DFT results

formula, symmetry, system, functional, remark, result
AlK3P2, P-1, "Si substitutional on Al, on the 2i (0.34, 0.61, 0.99) site", r²SCAN+rVV10 with HSE06 band edges, further charges may be stable, (0/+) donor level above the valence band 1.27 eV; donor ionization energy (0/+) 0.13 eV
GeNb2Te4, P2_1/c, "N substitutional on Te, Wyckoff position 4e at (0.37, 0.74, 0.12)", r²SCAN+rVV10 with HSE06 band edges, -, acceptor ionization energy (−/0) 0.19 eV; (−/0) acceptor level below the conduction band 0.05 eV
BiLaBa2O6, C2/m, "N substitutional on O, Wyckoff position 8j (0.04, 0.26, 0.31)", HSE06, -, (2+/3+) triple donor level above the valence band 0.34 eV; (2+/3+) triple donor level below the conduction band 3.16 eV; acceptor ionization energy (−/0) 2.02 eV; (−/0) acceptor level below the conduction band 1.48 eV
chalcopyrite BeSiN2, I-42d, N on Si's site, r²SCAN with HSE06 band edges, -, (0/+) donor level above the valence band 2.91 eV; donor ionization energy (0/+) 1.96 eV; acceptor ionization energy (−/0) 3.77 eV; (−/0) acceptor level below the conduction band 1.09 eV
K2Sn(NH2)6, R-3, "H vacancy, site 18f at 0.04 0.76 0.3", r²SCAN with HSE06 band edges, -, (0/+) donor level above the valence band 1.82 eV; donor ionization energy (0/+) 2.01 eV; acceptor ionization energy (−/0) 2.72 eV; (−/0) acceptor level below the conduction band 1.12 eV
bixbyite Y2O3, -, F substitutional on O complexed with an Y monovacancy, r2SCAN, the host may rearrange around F_O–v_Y(+1), (2−/+) transition level above the valence band 0.79 eV
luzonite Ga3AlAs4, P-43m, interstitial H, HSE06, -, (−/+) transition level above the valence band 0.98 eV; (−/+) transition level below the conduction band 0.68 eV
zinc-blende MgTe, -, Sc substitutional on Mg, r²SCAN+rVV10 with HSE06 band edges, -, (0/+) donor level above the valence band 2.46 eV; donor ionization energy (0/+) 0.87 eV
MgCa2Li4Si2N6, C2/m, "N monovacancy, Wyckoff position 8j (0.18, 0.14, 0.25)", DD-RSH-CAM, further charges may be stable, acceptor ionization energy (−/0) 4.50 eV; (−/0) acceptor level below the conduction band 1.04 eV; (3−/−) transition level above the valence band 4.62 eV; (3−/−) transition level below the conduction band 0.93 eV
diamond cubic Si, Fd-3m, Bi at a substitutional site complexed with Bi at a substitutional site, r2SCAN, -, (+/2+) double donor level above the valence band 0.48 eV; (0/+) donor level above the valence band 0.63 eV
baddeleyite-type HfO2, -, Al substitutional on Hf complexed with a F substitutional on O, PBE0, -, (0/+) donor level above the valence band 0.76 eV
Nb2Li6O7, P-1, "O monovacancy, on the 2i (0.0, 0.48, 0.23) site", r²SCAN with HSE06 band edges, "further charges may be stable; By its imaginary polar vibration the perfect crystal would distort at 0 K, and these numbers are for the undistorted form", (0/2+) transition level above the valence band 0.64 eV; (0/2+) transition level below the conduction band 0.65 eV; acceptor ionization energy (−/0) 1.03 eV; (−/0) acceptor level below the conduction band 0.26 eV